[DFT (PBEsol)] orthorhombic Rb2LiAs (space group Cmcm, No. 63): lattice constant a = 10.49 Å, lattice constant b = 8.194 Å, lattice constant c = 6.138 Å, density = 3.183 g/cm³, mean distance to the nearest neighbour = 3.009 Å, shortest distance between two atoms = 2.496 Å
[HSE06 hybrid DFT] monoclinic Au3Ag7 (space group C2/m, No. 12), (100) facet, 7.9 Å film: density of states within about 0.2 eV of the Fermi level = 0.256 states/eV per atom